Computed values

[Boltzmann equation in r2SCAN+rVV10] trigonal InS3Si [P-31m, no. 162]: off-diagonal share of the lattice thermal conductivity at room temperature from r2SCAN Boltzmann transport = 2.69 %, r2SCAN Boltzmann-equation mean phonon linewidth relative to frequency at room temperature = 1.87 %